DFT results

Formula  Case  Method  Remark  Solute binding energy at the most stable site relative to a substitutional site in bulk Ir, negative if bound [eV]
O impurity at the Σ5 (310)[001] symmetric tilt grain boundary in face-centered cubic Ir  0.94 nm² per solute atom  PBEsol  the same calculation in r2SCAN missed its lab check  -1.58